DFT results

Co3CrS4 (P-43m) by PBEsol+DMFT -> largest paramagnetic-state d-shell local moment at long times 0.442 μB, largest instantaneous d-shell magnetic moment 1.931 μB, quasiparticle mass renormalisation 1.593
Sn2CuAu2Ni(100) (Immm), thickness t = 7.9 Å by SCAN+rVV10 -> work function 4.76 eV
Ga3In4As3Sb4 (P1), P atom occupying an As lattice site (next to 4 In), 1 out of 6 by LDA (remark: doubtful: it includes the strain energy of another functional's geometry) -> substitution energy 0.02 eV
AgAuMg2 (Fm-3m) by r2SCAN -> near-Fermi-level density of states (DOS, window half-width ≈ 0.4 eV) 0.262 states/eV per atom
AlCo2Si (Fm-3m), neutral Co-on-Al antisite defect, 32-atom host supercell by r2SCAN -> near-Fermi-level density of states (DOS, window half-width ≈ 0.4 eV) 0.283 states/eV per atom, spin polarisation of the electronic states near the Fermi level 36.85 %, total spin moment m_s of the cell 14 μB, highest spin magnetic moment among all atomic sites 2.209 μB
AuPd2Si4 (R-3m), Al atom occupying a Si lattice site (7-fold site), 1 out of 28 by r2SCAN+SOC (remark: doubtful: it includes the strain energy of another functional's geometry) -> substitution energy -0.82 eV
VMoS4 (Cm), two-dimensional crystal, 1 layer thick by rVV10 -> near-Fermi-level density of states (DOS, window half-width ≈ 0.2 eV) 0.572 states/eV per atom
Heusler InNi2U(110), thickness t = 4.5 Å by PBEsol+SOC -> calculated band gap E_g 0.00 eV [experiment: bulk InNi2U (MnCu2Al type, Fm-3m): band gap = 0 eV (a metal, no gap)]